Computed values

compound  system  functional  remark  result
H_i in a-InGaZnO$_{4}$ (quench rate 3 K/ps)  N = 168 atoms, sample 3  HSE  a learned potential made the glass; not checked against measurements; the RPA puts such levels lower in energy  transition level below conduction band (+1/-1, between each charge's most stable site, counting only the hydride at -1) -0.90 eV; transition level below conduction band (+1/-1, between each charge's most stable site) -0.55 eV
an O vacancy in amorphous In-Ga oxide (In:Ga = 1:2)  180-atom sample no. 1  DD-PBE0  a learned potential made the glass; not checked against measurements; corrected for the glass's own relaxation  transition level below conduction band (+2/0, between each charge's most stable site) 0.18 eV
F on O's site in amorphous In-Ga oxide (In:Ga = 1:1)  at an O site originally bonded to Ga at 1.82 Å, In at 2.03 Å, Ga at 2.11 Å  DD-PBE0  a learned potential made the glass; not checked against measurements; one site in one model; the ion has left its site, so it's more like an interstitial near a neutral vacancy; includes a lasting rearrangement of the glass  transition level below conduction band (+1/-1) -0.11 eV
H interstitial in amorphous In-Ga-O (In:Ga = 2:1)  averaged across samples  r²SCAN  a learned potential made the glass; not checked against measurements; the RPA puts such levels lower in energy; some of its traps are shallow in r2SCAN, and may ionise in a larger cell  transition level below conduction band (+1/-1, between each charge's most stable site) -0.98 eV